Crystal  Symmetry  Case  Method  Result
double perovskite Sr₂TmRuO₆  -  calculated at 300 K  r²SCAN  heat-carrier mean free path (median) 21 nm; median speed of heat-carrying phonons 2.7 km/s; median lifetime of heat-carrying phonons 6.9 ps
Ca2Al2O5  Ima2  -  r²SCAN  Kurtz–Perry effective second-harmonic generation coefficient d_KP 0.21 pm/V; d_max for E(2ω) ∥ E(ω) 0.41 pm/V; Miller coefficient 0.020 pm/V